Task: estimate the LDA result for MoNi2 (P6/mmm).
Answer: average volume per atom 11.6 Å³ per atom

Task: estimate the PBEsol result for RbFeTe2 (C2/c, monoclinic).
Answer: shear modulus (VRH average) 7.16 GPa, polycrystalline Young's modulus (Hill) 18.77 GPa, max. Γ phonon freq. (computed cell) 254.2 1/cm, largest atomic spin magnetic moment 2.788 μB, Poisson's ratio from the Hill-averaged bulk and shear moduli 0.311 and polycrystalline longitudinal sound velocity 2.281 km s⁻¹

Task: estimate the HSE06 result for SnGe (P-6m2, hexagonal) (under uniaxial strain of +0.75% in the [0001] direction).
Answer: density of states within about 0.2 eV of the Fermi energy 0.012 states/eV per atom

Task: estimate the r2SCAN result for YCuP2 (I-4m2, tetragonal) (remark: without LO-TO splitting).
Answer: highest optical phonon frequency at Γ 438 1/cm